Calculated properties

* amorphous Ga2O3, Ga atom (bonded to 4 O; 3.52 Å from the defect) at an O vacancy (charge +2; the missing O was bonded to 3 Ga; nearest metals Ga at 2.6 Å, Ga at 2.8 Å, Ga at 2.8 Å, Ga at 3.0 Å and Ga at 3.2 Å): DFT-r2SCAN (remark: such values missed their lab check; a learned potential made the glass; the sign means little, as η is near 1) C_Q (e²qQ/h) of ⁷¹Ga 6.2 MHz, electric-field-gradient (EFG) asymmetry η 0.98